Simulation summary

## hexagonal close-packed osmium, (10-11) surface plane, outermost layer Os, subsurface Os
r2SCAN meta-GGA results
Os surface-atom displacement along the outward normal, referenced to the slab center: -0.11 angstrom

## Pd2RuY3 (space group P4/mmm, No. 123), (100) surface plane, outermost layer half a plane of RuPd2, subsurface 3 Y
r2SCAN meta-GGA results
Ru surface-atom displacement along the outward normal, referenced to the slab center: -0.54 angstrom
Pd surface-atom displacement along the outward normal, referenced to the slab center: -0.24 angstrom

## ErLiO2 (space group I41/amd, No. 141), (001) surface plane, outermost layer O, subsurface LiEr
r2SCAN meta-GGA results
O surface-atom displacement along the outward normal, referenced to the slab center: -0.35 angstrom

## Co3TmB2 (space group P6/mmm, No. 191), (11-20) surface plane, outermost layer half a plane of Co, subsurface TmCoB2
r2SCAN meta-GGA results
Co surface-atom displacement along the outward normal, referenced to the slab center: -0.10 angstrom

## ZrHf2Mg3N6 (space group C2/m, No. 12), (131) surface plane, outermost layer ZrHf2Mg3N6, subsurface ZrHf2Mg3N6
r2SCAN meta-GGA results
N surface-atom displacement along the outward normal, referenced to the slab center: -0.02 angstrom
Mg surface-atom displacement along the outward normal, referenced to the slab center: -0.05 angstrom
Hf surface-atom displacement along the outward normal, referenced to the slab center: -0.08 angstrom
Zr surface-atom displacement along the outward normal, referenced to the slab center: -0.04 angstrom

## GaPd5As (space group P4/mmm, No. 123), (112) surface plane, outermost layer 2 Pd, subsurface PdGaAs
r2SCAN meta-GGA results
Pd surface-atom displacement along the outward normal, referenced to the slab center: -0.14 angstrom

## Ta2Mg2O7 (space group P-1, No. 2), (001) surface plane, outermost layer half a plane of O, subsurface O and Mg
r2SCAN meta-GGA results
O surface-atom displacement along the outward normal, referenced to the slab center: -0.41 angstrom

## BeCu2GeS4 (space group I-42m, No. 121), (101) surface plane, outermost layer half a plane of Be, subsurface S
r2SCAN meta-GGA results
Be surface-atom displacement along the outward normal, referenced to the slab center: -1.90 angstrom

## AlNbO4 (space group P2/c), (011) surface, ending in O over Al
r2SCAN meta-GGA results
O surface-atom displacement along the outward normal, referenced to the slab center: -0.01 angstrom

## calcite (calcium carbonate), (10-11) surface plane, outermost layer half a plane of CaO2, subsurface CO
r2SCAN meta-GGA results
Ca surface-atom displacement along the outward normal, referenced to the slab center: -0.42 angstrom

## Sr5BaTe6 (space group C2/m, No. 12), (111) surface plane, outermost layer Sr2Te2, subsurface BaSrTe2
r2SCAN+rVV10 results
Te surface-atom displacement along the outward normal, referenced to the slab center: 0.08 angstrom
Sr surface-atom displacement along the outward normal, referenced to the slab center: -0.20 angstrom

## Ni3Ge2 (space group Pmma, No. 51), (100) surface plane, outermost layer half a plane of NiGe2, subsurface 2 Ni
r2SCAN meta-GGA results
Ni surface-atom displacement along the outward normal, referenced to the slab center: -0.15 angstrom
Ge surface-atom displacement along the outward normal, referenced to the slab center: -0.16 angstrom

## Al2Ba3Ge2 (space group Immm, No. 71), (013) surface plane, outermost layer Ba, subsurface Al
r2SCAN meta-GGA results
Ba surface-atom displacement along the outward normal, referenced to the slab center: -0.15 angstrom

## U2O2Te (space group I4/mmm), (001) surface, ending in half a plane of Te over U
r2SCAN meta-GGA results
Te surface-atom displacement along the outward normal, referenced to the slab center: -0.21 angstrom

## Y5Sb3 (space group P63/mcm, No. 193), (0001) surface plane, outermost layer half a plane of Y, subsurface Y3Sb3
r2SCAN+rVV10 results
Y surface-atom displacement along the outward normal, referenced to the slab center: -0.03 angstrom

## TaCuO3 (space group C2/m, No. 12), (110) surface plane, outermost layer O, subsurface O and Cu
r2SCAN meta-GGA results
O surface-atom displacement along the outward normal, referenced to the slab center: 0.11 angstrom

## RbSb2PO12S2 (space group P-1, No. 2), (010) surface plane, outermost layer half a plane of O, subsurface half a plane of O and OS
r2SCAN meta-GGA results
O surface-atom displacement along the outward normal, referenced to the slab center: -0.14 angstrom

## C8H12MgN2O8 (space group P21/c, No. 14), (010) surface plane, outermost layer O (out of CO), subsurface O, half a plane of H, C (out of CO), 2 C, 2 H, CH3ON, MgO2, CH3ON, 2 H, 2 C, CO, O, 2 H, O, CO and 2 C
r2SCAN+rVV10 results
O surface-atom displacement along the outward normal, referenced to the slab center: -1.21 angstrom

## germanium ditelluride (space group I-42d, No. 122), (101) surface plane, outermost layer half a plane of Te, subsurface Te and Ge
r2SCAN+rVV10 results
Te surface-atom displacement along the outward normal, referenced to the slab center: -0.25 angstrom

## Cs3AsSe4 (space group Pnma), (001) surface, ending in Cs over Se, 2 Se, As and 2 Cs
r2SCAN+rVV10 results
Cs surface-atom displacement along the outward normal, referenced to the slab center: 0.15 angstrom

## orthorhombic dinickel silicide, (210) surface plane, outermost layer NiSi, subsurface Ni
r2SCAN meta-GGA results
Ni surface-atom displacement along the outward normal, referenced to the slab center: -0.14 angstrom
Si surface-atom displacement along the outward normal, referenced to the slab center: 0.03 angstrom

## half-Heusler RhScTe, (110) surface plane, outermost layer RhScTe, subsurface RhScTe
r2SCAN meta-GGA results
Sc surface-atom displacement along the outward normal, referenced to the slab center: -0.15 angstrom
Rh surface-atom displacement along the outward normal, referenced to the slab center: -0.22 angstrom
Te surface-atom displacement along the outward normal, referenced to the slab center: 0.17 angstrom

## RbVF4·2H2O (space group C2/c, No. 15), (11-1) surface plane, outermost layer Rb, subsurface H
r2SCAN+U results
Rb surface-atom displacement along the outward normal, referenced to the slab center: -0.28 angstrom

## Ba2MgO3 (space group C2/c), (001) surface, ending in O over Ba
r2SCAN meta-GGA results
O surface-atom displacement along the outward normal, referenced to the slab center: -0.21 angstrom

## clinoenstatite (MgSiO3) (space group P21/c), (110) surface, ending in 2 O over 2 Mg
r2SCAN meta-GGA results
O surface-atom displacement along the outward normal, referenced to the slab center: 0.05 angstrom

## molybdenum sulfoselenide (space group P-3m1, No. 164), (0001) surface plane, outermost layer S, subsurface Mo
r2SCAN+rVV10 results
S surface-atom displacement along the outward normal, referenced to the slab center: 0.01 angstrom

## CuLaGe2 (space group Cmcm, No. 63), (001) surface plane, outermost layer CuLaGe2, subsurface CuLaGe2
r2SCAN meta-GGA results
La surface-atom displacement along the outward normal, referenced to the slab center: -0.11 angstrom
Cu surface-atom displacement along the outward normal, referenced to the slab center: -0.14 angstrom
Ge surface-atom displacement along the outward normal, referenced to the slab center: 0.00 angstrom

## La3MoO6 (space group R-3), (10-11) surface, ending in half a plane of Mo over O
r2SCAN+U results
Mo surface-atom displacement along the outward normal, referenced to the slab center: -0.41 angstrom

## Al8C3N4 (space group R-3m, No. 166), (10-14) surface plane, outermost layer AlN, subsurface Al2C
r2SCAN meta-GGA results
N surface-atom displacement along the outward normal, referenced to the slab center: 0.28 angstrom
Al surface-atom displacement along the outward normal, referenced to the slab center: -0.29 angstrom

## L12 LuAl3 (space group Pm-3m), (110) surface, ending in half a plane of Al over LuAl
r2SCAN meta-GGA results
Al surface-atom displacement along the outward normal, referenced to the slab center: -0.17 angstrom

## NiVP (space group Pnma, No. 62), (110) surface plane, outermost layer P, subsurface Ni
r2SCAN meta-GGA results
P surface-atom displacement along the outward normal, referenced to the slab center: -0.06 angstrom

## YbPo (space group Fm-3m, No. 225), (111) surface plane, outermost layer half a plane of Yb, subsurface Po
r2SCAN+rVV10 results
Yb surface-atom displacement along the outward normal, referenced to the slab center: -0.47 angstrom